Computed values

F13 O2 V3 (space group P2_1/m, #11) was studied in r2SCAN+U+rVV10, where its energy relative to competing phases equals 57 meV atom⁻¹.
FeNbO4 (space group C2/m) was studied in r2SCAN+U, where its energy relative to competing phases equals -17 meV atom⁻¹.
Ga11 O48 Ti2 V11 (space group P1, #1) was studied in DFT (r2SCAN), where its energy relative to competing phases equals 38 meV atom⁻¹.
Al1 Cr1 O8 V2 (space group P-1, #2) was studied in r2SCAN+U, where its energy relative to competing phases equals 23 meV atom⁻¹.